v2-sregTM predicts that rhombohedral MnVZr2 (R-3m, rhombohedral) has a net magnetization of 0.0 μB per atom.
HISS predicts that rhombohedral RhNaF6 (R-3, rhombohedral) has a net magnetization of 0.2 μB per atom.
DFT-PBEsol gives EuIn2O4I (P4/mmm) a net magnetization of 0.7 μB per atom.
WC gives trigonal IrRuSrO6 (P312, trigonal) a net magnetization of 0.1 μB per atom.
WC predicts that cubic Co4AgNb (F-43m, cubic) (remark: doubtful) has a net magnetization of 0.5 μB per atom.
DFT-PBEsol gives monoclinic Fe5Mo (C2/m, monoclinic) (keeping the MoCr5 lattice) a net magnetization of 1.7 μB per atom.
WC predicts that tetragonal Cu2PtMn (I4/mmm, tetragonal) (under uniaxial strain of +4.5% in the [110] direction) has a net magnetization of 1.0 μB per atom.
HSE12s gives Ni2GeO4 (Fd-3m) (at 4 GPa) a net magnetization of 0.6 μB per atom.
TM gives orthorhombic PtNO2F6 (Cmmm, orthorhombic) (P = 3 GPa) a net magnetization of 0.1 μB per atom.
DFT-PBEsol gives rhombohedral Pb3Mn2Se2Te3 (R3m, rhombohedral) (remark: not the ground state) a net magnetization of 1.0 μB per atom.
LAK predicts that MnNiCu2 (I-4m2) has a net magnetization of 1.1 μB per atom.
rVV10 predicts that trigonal ReNb2ZrS8 (P3m1, trigonal) (+0.8% (0001) biaxial strain) (remark: doubtful) has a net magnetization of 0.1 μB per atom.
DFT-PBEsol gives MnGa2S3O (P1) a net magnetization of 0.7 μB per atom.
DFT (r2SCAN) predicts that K2NiBr5 (I4mm) has a net magnetization of 0.1 μB per atom.
hybrid DFT (HSE06) predicts that Fe2Co (Fd-3m) has a net magnetization of 2.6 μB per atom.
DFT (r2SCAN) gives orthorhombic Ni4Fe (Immm, orthorhombic) (-1.5% (100) biaxial strain) a net magnetization of 1.2 μB per atom. When unstrained Ni4Fe (fcc, Fm-3m) is measured, the saturation moment per atom is 1 μB (0 K).
DFT-PBEsol gives orthorhombic Co4Lu2GdLaSi4 (Imm2, orthorhombic) a net magnetization of 0.6 μB per atom.
DFT (LDA) gives rhombohedral Zn3Cd2NiO6 (R3, rhombohedral) a net magnetization of 0.2 μB per atom.
LDA (VWN) gives tetragonal In4Co2Fe (I4/mmm, tetragonal) (remark: doubtful) a net magnetization of 0.0 μB per atom.
hybrid DFT (HSE06) gives Fe3GeAl2 (P4/mmm) (remark: doubtful: the cell isn't fully relaxed) a net magnetization of 1.2 μB per atom.
BLYP gives monoclinic Ga4Co6VMn (C2/m, monoclinic) a net magnetization of 0.5 μB per atom.
SCAN+rVV10 predicts that MnPt5 (Cmmm) (-2% biaxial strain in the (010) plane) has a net magnetization of 0.9 μB per atom.
TM gives tetragonal NiVBaP2 (I-4m2, tetragonal) a net magnetization of 0.2 μB per atom.
rVV10 predicts that trigonal ReVS3Te (P3m1, trigonal) (keeping the MoReS3Te lattice) has a net magnetization of 0.1 μB per atom.